DFT results

Within r2SCAN with the gap of HSE06, with independent particles, Au2Ta4O11 in Cc (gap: HSE06, wavelength: 2000, pitch: 900, height: 1000) is found to have a thin-film refractive index (n) at λ = 2000 nm of 2.36 and a thin-film extinction coefficient (k) at λ = 2000 nm of 0.00.